DFT results

When TiP2S6 in Fdd2 (at 600 K) is calculated with DFT-r2SCAN, the lattice thermal conductivity along the a axis within a single 100 nm grain is 0.61 W/m·K, the b-axis κ_ph within one 100 nm crystallite is 1.3 W/m·K and the phonon thermal conductivity in the c direction inside one 100 nm grain is 1.4 W/m·K.
We ran DFT-r2SCAN on strontium tantalum nitride (Sr2TaN3) in C2/c (at a temperature of 600 K) and found that its lattice thermal conductivity along the a axis within a single 100 nm grain is 1.4 W/m·K, its b-axis κ_ph within one 100 nm crystallite is 1.1 W/m·K and its phonon thermal conductivity in the c direction inside one 100 nm grain is 1.1 W/m·K.
When 27R-SiC in R3m (at 600 K) is calculated with DFT-r2SCAN, the lattice thermal conductivity along the a axis within a single 100 nm grain is 68 W/m·K, the b-axis κ_ph within one 100 nm crystallite is 68 W/m·K and the phonon thermal conductivity in the c direction inside one 100 nm grain is 45 W/m·K.
We ran r2SCAN+rVV10 on α-Hg2MoO4 in C2/c (at 600 K) and found that its lattice thermal conductivity along the a axis within a single 100 nm grain is 1.0 W/m·K, its b-axis κ_ph within one 100 nm crystallite is 0.56 W/m·K and its phonon thermal conductivity in the c direction inside one 100 nm grain is 1.2 W/m·K.
When CaMg2As2 in P-3m1 (at 300 K) is calculated with DFT-r2SCAN, the lattice thermal conductivity along the a axis within a single 100 nm grain is 5.2 W/m·K, the b-axis κ_ph within one 100 nm crystallite is 5.2 W/m·K and the phonon thermal conductivity in the c direction inside one 100 nm grain is 3.9 W/m·K.
When BaLaCrO4 in I4mm (at 300 K) is calculated with r2SCAN+U, the lattice thermal conductivity along the a axis within a single 100 nm grain is 3.0 W/m·K, the b-axis κ_ph within one 100 nm crystallite is 3.0 W/m·K and the phonon thermal conductivity in the c direction inside one 100 nm grain is 2.2 W/m·K.
When CaRuO4 in P-1 (at 600 K) is calculated with DFT-r2SCAN, the lattice thermal conductivity along the a axis within a single 100 nm grain is 1.8 W/m·K, the b-axis κ_ph within one 100 nm crystallite is 1.5 W/m·K and the phonon thermal conductivity in the c direction inside one 100 nm grain is 1.9 W/m·K.
We ran DFT-r2SCAN on yttrium aluminum tungsten oxide (YAlWO6) in P-31c (at a temperature of 300 K) and found that its lattice thermal conductivity along the a axis within a single 100 nm grain is 4.8 W/m·K, its b-axis κ_ph within one 100 nm crystallite is 4.8 W/m·K and its phonon thermal conductivity in the c direction inside one 100 nm grain is 3.8 W/m·K.